Calculated properties

At the ωB97M-V/SMD//B3LYP-D4 with 12 explicit outer waters and a learned potential's vibrations level, the aqueous conversion of [NbO(O2)(OH)3(H2O)]²⁻ (pentagonal bipyramidal, singlet, ligand bound by 2 O) to [Nb(O2)(OH)5]²⁻ (pentagonal bipyramidal, singlet, ligand bound by 2 O) (balanced by liquid water; ligand, in any protonation state: peroxide) (remark: not checked against measurements; unsure by about 10 kJ/mol) shows a change in standard Gibbs free energy at 25 °C of 10.0 kJ/mol.